Calculated properties

surface step MoF₆* + H* → MoF₅* + HF* on an Mo(110) slab carrying 10.7 preadsorbed H atoms per nm², 1.12 nm² cell; RPBE//rev-vdW-DF2 (remark: a bond is so stretched that an adsorbate may be little more than its pieces; an adsorbed state may be short-lived; a ligand has nearly left the adsorbed molecule); activation barrier from reactants adsorbed at infinite separation: 1.42 eV
the reaction acac* + N2H4* → Hacac* + NH2NH* on Ru(10-15), Hacac: acetylacetone (enol), acac: acetylacetonate; rev-vdW-DF2 (remark: this method missed its lab check); activation barrier from reactants adsorbed at infinite separation: 0.57 eV